Q: What does mBEEF give for substitutional Tl on the Al site in SrInAlGe2 in No. 156 (1/9 substitution) (remark: doubtful: it includes the strain energy of another functional's geometry)?
A: The substitution energy is 0.52 eV.

Task: estimate the DFT (LDA) result for YRhZn2Cd2 in No. 44 (remark: doubtful: the cell and its end members may not have kept one structure).
Answer: energy of mixing from YRhZn4 and YRhCd4 in the F-43m structure 39.98 meV/atom

Q: What does DFT-PBEsol give for a (100) thin film of NiAu5 (thickness ≈ 13 Å, indexed as {100} in the underlying tetragonal cell, Ag substituted for the outermost Au)?
A: The density of states within about 0.2 eV of the Fermi level is 0.510 states/eV per atom.

Q: What does HISS give for substitutional Si on the Ga site (next to 7 Ga, 6 Ni and 1 Sc) in ScNi5Ga7 in No. 44 (doped with 7.14% silicon) (remark: doubtful: the average over energy may be far from the value at the Fermi level itself, and can even change the other way)?
A: The density of states within about 0.4 eV of the Fermi level is 0.302 states/eV per atom.

Task: estimate the hybrid DFT (HSE06) result for substitutional Cl on the Te site (3-fold site) in Chevrel-phase Mo3Te4 (1/16 substitution) (remark: doubtful: it includes the strain energy of another functional's geometry).
Answer: substitution energy -0.93 eV

Q: What does r2SCAN+D3(BJ) give for a 2D form of Zr2TiSn2Se10 in No. 12 (1 ML)?
A: The energy of formation is -0.95 eV per atom.

Task: estimate the DFT-PBEsol result for substitutional Li on the Cu site in Sr2Pt4CuAl3 in No. 115 (1/4 substitution).
Answer: substitution energy -0.54 eV

Q: What does rev-vdW-DF2 give for the (11-20) surface of VWTaC3 in P3m1 (6.1 Å film)?
A: The density of states within about 0.2 eV of the Fermi level is 0.496 states/eV per atom.

Task: estimate the HSE12s result for the (100) surface of TiGeO4 in C2/m (4.7 Å film).
Answer: theoretical smallest direct gap 4.120 eV

Q: What does vdW-DF-cx give for a neutral missing O atom (site 10 of 12) in PbBi3Fe3TiO12 in No. 1 (40-site supercell) (remark: not the ground state)?
A: The net spin moment of the cell is 28 μB and the largest spin moment on one atom is 3.885 μB.

Task: estimate the MACE-MPA-0+D3(BJ) (machine-learned potential) result for a sheet of CaMgSbI in R-3m (1 layer).
Answer: energy of formation -1.16 eV per atom

Task: estimate the DFT-PBEsol result for a neutral Tl vacancy in Tl2PdClBr3 in Amm2 (28-atom cell).
Answer: theoretical widest gap near the Fermi level 0.666 eV and theoretical gap between filled and empty levels 0.000 eV

Task: estimate the WC result for substitutional Ca on the Ba site in BaZn2 in No. 74 (1/8 substitution) (remark: doubtful: it includes the strain energy of another functional's geometry).
Answer: substitution energy -0.56 eV

Q: What does DFT-PBEsol give for SrCaGe(10-10) in No. 189 (thickness t = 13.9 Å)?
A: The work function is 2.33 eV.

Q: What does DFT (LDA) give for a neutral missing Ge atom (site 6 of 10) in Ge10Si5C in No. 6 (pure-element reservoirs, 64-atom supercell) (remark: doubtful: it includes the strain energy of another functional's geometry)?
A: The defect formation energy is 2.10 eV.

Q: What does r2SCAN+D4 give for the (010) surface of In4AlAs3Sb2 in Cm (4.4 Å film) (remark: doubtful: it includes the strain energy of another functional's geometry)?
A: The surface energy is 0.52 J/m².